Task: estimate the GGA-PBEsol result for ordered Sr0.25Ca0.75Te [Pm-3m, No. 221].
Answer: formation energy from the elements -1.7 eV per atom

Q: What does r²SCAN give for VWCN [P3m1]?
A: The formation energy from the elements is -0.7 eV per atom.

Task: estimate the r²SCAN result for LaPd2Ge2 [I4/mmm].
Answer: formation energy from the elements -0.9 eV per atom

Q: What does PET-MAD-S 1.6 (machine-learned potential) give for the hafnium molybdenum silicide HfMoSi [P3m1, No. 156]?
A: The formation energy from the elements is -0.1 eV per atom.